Task: estimate the ωB97X-V result for the gas-phase abstraction Ni(dmap)2 + H → Ni(CH3N(CH3)CHCH(CH3)O)(dmap) + H2 (dmap: 1-dimethylamino-2-propoxide) (remark: spin-contaminated).
Answer: first product's Hirshfeld charge on nickel 0.25 e

Task: estimate the ωB97X-D3(BJ) result for the abstraction reaction NiCl2 + CH3 → NiCl + CH3Cl in the gas phase.
Answer: first product's Hirshfeld charge on nickel 0.33 e, length of the new carbon–chlorine bond in the second reaction product 1.77 Å, C–Cl Mayer bond order in the second product (new bond) 0.97 and Hirshfeld (stockholder) charge on the second product's C atom -0.08 e

Q: What does ωB97X-D3(BJ) give for the gas-phase abstraction Ni(tmeda)Cl2 + SiH3 → Ni(tmeda)Cl + SiH3Cl (tmeda: tetramethylethylenediamine)?
A: The first product's Hirshfeld charge on nickel is -0.02 e, the length of the new silicon–chlorine bond in the second reaction product is 2.05 Å, the Si–Cl Mayer bond order in the second product (new bond) is 1.13 and the Hirshfeld (stockholder) charge on the second product's Si atom is 0.34 e.